Formula  Case  Theory  Remark  Nuclear quadrupole coupling constant C_Q of ¹⁷O [MHz]
a-InGaZnO₄ at a low density of 5.53 g/cm³  O atom (bonded to 2 In and 2 Zn at 2.00 to 2.35 Å), no defects, quench #1  LAK on r2SCAN geometries  such values missed their lab check; a learned potential made the glass; the sign means little, as η is near 1  -2.00